With r²SCAN, we obtain for Cs2SiH4F2 (C2/m) a computed smallest direct band-gap energy E_g,dir of 3.93 eV.

With r2SCAN+rVV10, we obtain for Rb2Mo3As3 (No. 187) a computed energy band gap of 0.0 eV.

Calculations on SrCaCu3 (No. 63) with r²SCAN yield a magnitude of C_Q(Ca) of 0.925 MHz and a highest nuclear quadrupole resonance frequency of calcium of 0.198 MHz.

With r²SCAN, we obtain for PuPd6Au (No. 123) a mean Bader effective charge Q_B of Pu of 1.47 e, a mean Bader effective charge Q_B of Pd of -0.21 e and a mean Bader effective charge Q_B of Au of -0.22 e.

Calculations on Ca8Ir2Ga (No. 12) with r²SCAN yield a mean Bader effective charge Q_B of Ca of 1.16 e, a mean Bader effective charge Q_B of Ir of -3.34 e and a mean Bader effective charge Q_B of Ga of -2.60 e.

With r²SCAN, we obtain for Mg5ZrIr6 (No. 65) a hyperbolic bandwidth of 0.00 eV and a ⟨ε_2^inter⟩ (800–2500 nm) of 16.

With r²SCAN, we obtain for AlRhNpO6 (P42nm) a computed energy band gap of 0.9 eV.

Calculations on CsGaUO2(PO4)2 (No. 2) with r2SCAN with spin–orbit coupling yield a valence-band spin splitting Δ_v of 0.00 meV, a linear spin-splitting coefficient for holes of 0.00 eV Å, a conduction-band spin splitting of 0.00 meV and a CB spin-splitting coefficient α of 0.00 eV Å.

Calculations on La2Cu4Ge3Si (No. 115) with r²SCAN yield a volume-normalised absorption cross-section of a small spherical particle in water over 400–700 nm of 15 μm²/μm³ and a volume-normalised absorption cross-section of a small spherical particle in water over 700–1350 nm of 7.6 μm²/μm³.

Calculations on AgCrF5 (No. 12) with r2SCAN+U yield a density ρ of 4.28 g/cm3.

Calculations on CoGe (No. 62) with r2SCAN shifted to the HSE06 gap yield a computed offset of the absorption onset above the band gap of 0.74 eV, a direct-transition absorption onset at α = 10 × 10⁴ cm⁻¹ of 2.03 eV, a direct optical absorption coefficient α at λ = 589 nm of 17 per μm and a limiting efficiency of a 0.5-micrometre-thick solar cell based on the direct absorption spectrum of 16.1 %.

Calculations on HfNbMn4 (No. 216) with r²SCAN yield a density of states at the Fermi energy of 0.51 per eV per atom.